Task: estimate the PW91 result for a (111) slab of face-centered cubic Rh (film 6.5 angstroms in thickness).
Answer: calculated band gap 0.00 eV
Experiment gives bulk Rh (Fm-3m) a band gap of 0 eV (a metal, no gap).

Task: estimate the PBEsol result for Cs2NbSbO6 (space group Fm-3m).
Answer: mean electron effective mass 0.33 electron masses